* low-density amorphous structure of InGaZnO4 at 5.24 grams per cubic centimetre, O atom (bonded to 2 In and 1 Zn; to 3 In and 1 Zn without the defect; 2.47 Å from the defect) at an O vacancy holding two H (charge +2; as one H on metal and a hydroxyl; the missing O was bonded to 2 In and 2 Zn; nearest metals In at 2.0 Å, In at 2.2 Å, Zn at 2.2 Å, Zn at 2.3 Å and Ga at 3.4 Å): LAK on r²SCAN geometries (remark: such values missed their lab check; a learned potential made the glass) C_Q(¹⁷O) 2.39 MHz